First-principles data

Experimentally, TiO2 (phase not stated) has a band gap of 3.2 eV. When TiO2 (space group C2/m, monoclinic) is calculated with PBEsol, the calculated band gap is 2.4 eV.

We ran HSE06 on La3Ga2 (space group I4/mmm, tetragonal) (-1.5% isotropic strain within the (001) plane) and found that its calculated band gap is 0.0 eV.

We ran LDA on B3PAsSb (space group Cm, monoclinic) ([100] axis strained by +1.6%, remaining dimensions unchanged) and found that its calculated band gap is 0.6 eV.

When cubic SrF2 (relaxed from Pnma) is calculated with r2SCANh (remark: doubtful: a label or description may not fit the structure that was computed), the calculated band gap is 8.6 eV.

We ran HSE06 on Sr2Pd3 (space group Immm, orthorhombic) and found that its calculated band gap is 0.0 eV.

When NaNbO2 (space group R3m) is calculated with DD-RSH-CAM, the calculated band gap is 2.5 eV.

When TiTeHBr (space group R3m, rhombohedral) (at the lattice parameters of ZrTeHBr) is calculated with HSE06+D3(BJ), the calculated band gap is 1.6 eV.

We ran LDA (VWN) on KTaF6 (space group Fm-3m, cubic) and found that its calculated band gap is 6.6 eV.

We ran GW (G₀W₀@HSE06) on KTaAs2 (space group I-42d, tetragonal) (-0.8% isotropic strain within the (001) plane) and found that its calculated band gap is 1.1 eV.

When Ni3PdTl8 (space group Pm-3m, cubic) is calculated with LDA (VWN), the calculated band gap is 0.0 eV.

We ran LC-ωPBE on Cu2Ga2SO3 (space group Cm, monoclinic) and found that its calculated band gap is 6.5 eV.

When ordered Sc0.5Al0.5N (space group P-4m2, tetragonal) (at p = 8 GPa) is calculated with r2SCANh, the calculated band gap is 3.2 eV.

We ran HSE06 on WV (space group Pm-3m, cubic) and found that its calculated band gap is 0.0 eV.

When Rb2NaInI2Cl2 (space group P2/m, monoclinic) is calculated with r2SCAN, the calculated band gap is 3.5 eV.

We ran GW (G₀W₀@r2SCAN) on AuRhS2 (space group R-3m, rhombohedral) and found that its calculated band gap is 1.6 eV.

When ordered Hg0.2Zn0.8Te (space group I-4, tetragonal) is calculated with r2SCAN, the calculated band gap is 1.3 eV.